First-principles data

CCSD(T)//ωB97X-D3(BJ) predicts that the gas-phase dissociative ionization e⁻ + Si(vinyl)Cl3 → SiCl3 + C2H3⁺ + 2 e⁻ (remark: not checked against measurements) has a 0 K thermochemical limit for the reaction of 12.95 eV.
r2SCAN+rVV10 gives the reaction N-H* + AsH3 → N-AsH2* + H2 on a-Si2N2O surface with 1.7 NH2 nm⁻², 3.4 OH nm⁻² and 3.4 NH nm⁻² (1.18 nm² supercell) (remark: this method missed its lab check on barriers; its edge-sharing tetrahedra may be unusually reactive; one patch of a glass that a learned potential made; the slab has a lower form) an activation barrier relative to the adsorbed state of 2.23 eV and a transition-state level, with the zero of energy at the separated reactants of 1.91 eV.
RPBE//rev-vdW-DF2 predicts that the reaction N2H4* → 2 NH2* on Mo(110) precovered with 1.7 PhEt per nm² (1.75 nm² cell, PhEt: ethylbenzene) (remark: the search may have missed a lower arrangement of the layer; any barrier to entering the layer is left out) has a transition-state energy relative to the gas-phase reactant of -0.02 eV.
r2SCAN gives InGaZnO4 (space group R3m) with 6.25% Ge substitution on the Zn sublattice (7.7×10²⁰ cm⁻³) (Ga/Zn layer-ordered crystal, periodic neutral dopants, pristine r2SCAN cell, no SOC) (remark: not checked against measurements) a Fermi level relative to the conduction band minimum of 1.423 eV.
r2SCAN gives B on an interstitial site at the Shockley partial with a 90° angle between Burgers vector and dislocation line in silicon (Si) in Fd-3m (Burgers vector 1/6⟨112⟩, line along ⟨110⟩, glide plane (111), core structure: glide set, with the single-period reconstruction, one defect per 15.4 Å of line) (remark: not checked against measurements) a core-site defect level (0/-1) above bulk Ev of 0.41 eV and a Fermi level above the bulk VBM at which the defect in the bulk changes between charge states +1 and -1 of 0.64 eV.
PBE0-D3(BJ)//ωB97X-D3(BJ) predicts that the gas-phase dissociative electron attachment e⁻ + Hf(vinyl)4 → Hf(vinyl)3 + C2H3⁻ (remark: not checked against measurements) has a 0 K thermochemical limit for the reaction of 3.05 eV.
LAK ΔSCF on r2SCAN geometries predicts that a Zn atom (neighbours O at 2.04, 2.07, 2.08 and 2.11 Å; H at 1.71 Å; nearest metal Zn at 2.66 Å; 1.71 Å from the defect) at interstitial H (charge -1; as H on metal; nearest metals Zn at 1.7 Å, In at 1.9 Å, Zn at 2.4 Å, In at 3.1 Å and Ga at 3.5 Å) in amorphous-phase InGaZnO4 (remark: not checked against measurements; a learned potential made the glass; usually not the lowest form at this charge; without the cell's charged background, about 0.2 eV higher per unit of positive charge) has an EB(Zn 2p) − ⟨EB(Zn 2p, defect-free film)⟩ of -0.09 eV.
r2SCAN+rVV10 gives bulk cubic (Fm-3m) HfO2 (remark: not checked against measurements) a volume per cation of 32.00 Å³ and a ΔE_tot w.r.t. the bulk P21/c phase of 203.1 meV per cation.
harmonic transition-state theory on rev-vdW-DF2 predicts that SiHCl3(ads) → SiCl3(ads) + H(ads) on Si-terminated NbSi2(10-12) (remark: this method missed its lab check on barriers; the saddle is mainly another motion than the bond's breaking) has a log10 of the forward rate constant in s⁻¹ at 200 °C of 10.8, a log10 of the forward rate constant in s⁻¹ at 300 °C of 11.0, a log10 of the forward rate constant in s⁻¹ at 400 °C of 11.1, a log10 of the reverse rate coefficient in s⁻¹ per surface site at 300 °C, for unit coverages of the reacting species of 3.0 and a log10 of the probability of reaction per surface impingement from the gas at 300 °C of -1.9.
r2SCAN on HSE06 geometries gives an oxygen atom occupying a nitrogen lattice site in aluminum nitride (AlN) (charge 0, spin 1/2, about Cs symmetry, nucleus: O with 4 Al at 1.85 to 2.03 Å, part of the defect, 2.03 Å from the atom with the most spin) (remark: this charge is never the stable one) a CQ(¹⁷O) of -0.79 MHz and an integrated spin magnetization in the atom's Voronoi volume of 0.105 electrons.
r2SCAN+rVV10 predicts that one Ne atom in vitreous SiO2 (at the minimum-energy site of one simulation cell, centre 2.95 Å from the closest atom of the guest-free glass, closest contact Ne···O = 2.97 Å) (remark: not checked against measurements; a learned potential made the glass) has a solution energy E_sol (gas-phase reference, negative = bound) of -0.16 eV and a zero-point energy (ZPE) contribution to the energy of solution of 0.01 eV.
rev-vdW-DF2 predicts that RuO adsorbed on O-precovered Ru(0001) with 7.9 O atoms per nm² (surface cell area 1.02 nm²) (remark: this method missed its lab check on clean surfaces) has a formation energy relative to Ru(s), H2O(g) and H2(g) of 2.53 eV and a weakening of adsorption relative to the clean surface (positive if weaker) of 1.31 eV.
rev-vdW-DF2 predicts that subsurface H_i in Rh(111) (8 H* per cell, areal density 14.2 nm⁻², weakest-binding one moved to its minimum-energy site 2.15–4.3 Å under the surface, other H* staying adsorbed) has a max. host atom displacement (combined effect of all H in the cell) of 0.09 angstrom and a host-lattice strain energy per cell due to all H atoms of 0.20 eV.
ωB97M(2)//PBE0-D3(BJ) gives the gas-phase reaction BBr3(PH3) → BBr3 + PH3 (remark: this method missed its lab check) a bond dissociation enthalpy at 298 K of 45.0 kJ/mol.
r2SCAN predicts that chlorine incorporated in place of oxygen in an amorphous oxide of In, Ga and Zn in the atomic ratio 3:2:1 (charge -1, as a chloride ion, with two electrons trapped near it, with Cl bonded to Zn at 2.25 Å, Ga at 2.35 Å, In at 2.68 Å) (remark: a learned potential made the glass) has a harmonic wavenumber of the highest localised defect vibration (host immobilised) of 288 cm-1 and a Bader charge of that Cl of -0.64 e.
r2SCAN+rVV10 predicts that the O_N–V_Al complex at the 180° domain wall parallel to (10-10) in wz-AlN (IDB* inversion domain boundary, zigzag, net defect charge -2e, x, y, z = (0.333, 0.667, 0) and (0.333, 0.667, -0.5) in the nonpolar parent phase, one defect in every 93 Å² of boundary) has a d_min(O) at the lowest-energy domain-wall site of 1.82 angstrom, a Bader atomic charge of O in the minimum-energy configuration at the domain wall of -1.77 e, a shortest oxygen bond in the energetically preferred domain of 1.81 angstrom and a QTAIM (Bader) net charge of O in its favored domain of -1.76 e.
transition-state theory on rev-vdW-DF2//r2SCAN+rVV10 (no better than guessing on published processes) gives the initial uptake of tricarbonyl(trimethylenemethane)ruthenium after the inhibitor (dimethylamino)trimethylsilane (100 Pa; a full layer wherever it stays) on pair of bare Pt(111) and, as its reference, amorphous SiO2 with 4.1 OH/nm² (partial pressure of the precursor: 10 Pa) (remark: this method missed its lab check on sticking probabilities; first steps on ideal surfaces, not a film's selectivity; one patch of a glass that a learned potential made; the limits are for a further step that takes 1 s or no time; the reference surface relaxed to a lower form; the slab has a lower form; this approach missed its lab check on selectivity; uptake on Pt(111) is rough; uptake on SiO2 is rough) a lower bound on the base-10 logarithm of the uptake rate on Pt(111) relative to SiO2 at 150 °C of 22.0, a lower bound on the base-10 logarithm of the uptake rate on Pt(111) relative to SiO2 at 250 °C of 17.8, a log10(uptake rate on Pt(111) / uptake rate on SiO2) at 150 °C, upper limit of 27.2 and a log10(uptake rate on Pt(111) / uptake rate on SiO2) at 250 °C, upper limit of 23.3.
r2SCAN ΔSCF gives Pb on Ga's site in β-Ga2O3 in C2/m (charge +1, on the Ga site with 6 O at 1.94 to 2.07 Å, atom: O with 2 Ga at 1.86 to 1.97 Å and 1 Pb at 2.11 Å, 2.1 Å from the defect) (remark: such values missed their lab check) an O 1s BE shift referenced to the same crystallographic site in the pristine host of 0.56 eV, an O 1s core-level binding energy shift relative to the average over O sites in the perfect crystal of 0.34 eV, an initial-state term of ΔEB(O 1s) (defective minus perfect crystal, same site) of 0.92 eV and a screening contribution to the O 1s binding-energy shift with respect to the corresponding site in the pristine crystal of -0.36 eV.
scalar-relativistic r2SCAN predicts that an isolated system of one neutral phosphorus atom and one neutral arsenic atom (spin treatment: unrestricted, state: lowest found) has a difference between the numbers of majority- and minority-spin electrons at 0.5 Å of 2, a difference between the numbers of majority- and minority-spin electrons at 0.6 Å of 2, a difference between the numbers of majority- and minority-spin electrons at 0.7 Å of 0.00, a difference between the numbers of majority- and minority-spin electrons at 0.8 Å of 0.00, a difference between the numbers of majority- and minority-spin electrons at 0.9 Å of 0.00 and a difference between the numbers of majority- and minority-spin electrons at 1 Å of 0.00.
transition-state theory with Eckart tunneling on ωB97M-V//ωB97X-D3(BJ) gives the gas-phase protolysis MoO2Br2 + HN(CH3)2 → MoO2(N(CH3)2)Br + HBr (remark: this method missed its lab check on rates) a log₁₀ reaction probability per collision (100 °C, high-pressure limit) of -10.6, a log₁₀ reaction probability per collision (200 °C, high-pressure limit) of -9.5, a log₁₀ reaction probability per collision (300 °C, high-pressure limit) of -8.7 and a log₁₀ reaction probability per collision (400 °C, high-pressure limit) of -8.2.
ωB97M-V/C-PCM//B3LYP-D4 with no outer waters gives the aqueous equilibrium [Y(H2O)8]³⁺ + HPO4²⁻ ⇌ [Y(HPO4)(H2O)8]⁺ (ligand, in any protonation state: phosphate) (remark: the same calculation in ωB97M-V/SMD missed its lab check) a decadic logarithm of the complexation constant at 25 °C of 26.7.
r2SCAN+rVV10 gives non-polar orthorhombic HfO2 (space group Pbcn) co-doped with 6.25 cat.% La and 6.25 cat.% Ta (cell and ions relaxed to zero stress, single Hf28La2Ta2O64 SQS cell) (remark: not checked against measurements) an E − E_Pca2_1 of 48.2 meV per formula unit.
transition-state theory on rev-vdW-DF2//r2SCAN+rVV10 predicts that the reaction Ru(PhEt)(Et-chd·H)* + H2 → RuH(PhEt)(Et-chd·H)* + H* (with that H on an atom that held the fragment) on a-Al2O3 with 7.2 OH groups per nm² after chemisorption of Ru(PhEt)(Et-chd) at a surface O-H site to form O-Ru(PhEt)(Et-chd·H)* (1.11 nm² periodic slab, gas held at 10 Pa) (remark: not checked against measurements; a by-product's leaving isn't counted; a lower path may exist; a product has no bond to the surface, and might desorb; one patch of a glass that a learned potential made; other bonds change too; the adsorbed and transition states count from slightly different forms of the surface; the product can fall back, so it assumes a further step that takes 1 s; the reference surface relaxed to a lower form; the slab has a lower form; the surface rearranged as it relaxed; with estimated vibrations) has a log10 of the net rate per site in s⁻¹ at 150 °C, for this reaction in the absence of competing ones of -6.1, a log10 of the net rate per site in s⁻¹ at 250 °C, for this reaction in the absence of competing ones of -4.2, a log10 of the net rate per site in s⁻¹ at 350 °C, for this reaction in the absence of competing ones of -2.9 and a log10 of the net rate per site in s⁻¹ at 450 °C, for this reaction in the absence of competing ones of -2.7.
HSE06 predicts that V_N near the Si3N4/Al0.25Ga0.75N interface on the polar faces of Al0.25Ga0.75N (Si3N4/Al0.25Ga0.75N interface #2 (N-polar, (000-1)), 1.8 Å on the amorphous Si3N4 side, bonded to 3 Si) (remark: one site in one model) has a spin-only total magnetic moment of the supercell, charge state +3 of 0.00 μ_B and a shortest distance between Si atoms on opposite sides of the vacancy, charge state +3 of 4.65 angstrom.